First-principles data

r2SCAN+rVV10 with HSE06 band edges predicts that Cd on Se's site in wurtzite CdSe (P63mc) (in the growth that favours it most) has a formation energy at the VBM for charge state +2 of -0.21 eV.
r2SCAN+rVV10 with HSE06 band edges gives Ag on Mg's site in Ag2MgSiTe4 (I-42m) an unpaired-spin count for q = 0 of 1 and an unpaired-spin count for q = -1 of 0.00.
r2SCAN+rVV10 predicts that the (11-1) face of monoclinic C12H12Cl4Cu2N6 (C2/c) (terminated by H (out of 3 H) over 2 H (out of 3 H) and 2 H, from the bulk band edges) has an ionisation energy of 5.57 eV.
r2SCAN predicts that diffusion of titanium-site niobium via titanium vacancies in cubic titanium monocarbide (Fm-3m) (rock-salt) (remark: The search reached its limit of time before it had tried every likely hop, so a lower path is likelier than usual; The C atoms round a vacancy of Ti can bond to each other in many ways, of which a search meets only some) has a three-dimensional migration energy of 7.14 eV and a highest saddle-point energy for solute jumps of 6.58 eV.
r2SCAN+U gives a randomly mixed alloy of Sr2Mo0.75Ru0.25O4 (I4/mmm) (remark: One of its two starts of the spins gave no result, and may have been far lower, so its energies are only upper limits) an enthalpy of mixing of -10.7 meV atom⁻¹, a regular solution parameter Ω of -0.401 eV per shared site, a D_calc of 5.64 g/cm³ and a (V − V_Vegard)/V_Vegard of 0.0 %.
r2SCAN+rVV10 gives a self-trapped electron polaron in trigonal WMoS4 (P-3m1) (remark: no self-trapped carrier was found) a polaron binding energy of 0.00 eV.
r2SCAN+rVV10 with HSE06 band edges predicts that interstitial Sr in Sr2GeSe4 (Ama2) (remark: further charges may be stable) has an unpaired-spin count for q = +2 of 0.00 and an unpaired-spin count for q = +1 of 1.
r2SCAN with HSE06 band edges gives a hydrogen interstitial in tetragonal BaHfN2 (P4/nmm) (growth conditions giving the lowest defect formation energy) a formation energy at the VBM for charge state +1 of -0.83 eV and a formation energy at the VBM for charge state -1 of 3.05 eV.